tetragonal Zn₅OSe₄ in I4̄m2; M06-2X; theoretical VBM–CBM gap: 4.86 eV
trigonal Sb₂AlP₂As in P3̄m1; HSE06; lowest ω_opt(Γ) (< 0 if imaginary): -119.2 1/cm